With HSE, we obtain for tetragonal SrMgZnAl2 (space group I-4m2) a computed Eg of 0.00 eV.